compound	system	method	remark	transition level above valence band (0/-2) [eV]	transition level below conduction band (0/-2) [eV]	transition level above valence band (-2/-3) [eV]	transition level below conduction band (-2/-3) [eV]
bixbyite Sc2O3	V(Sc), at (0, 0, 0), Wyckoff 8a	DFT-HSE06	further charges may be stable	1.50	4.22	1.53	4.19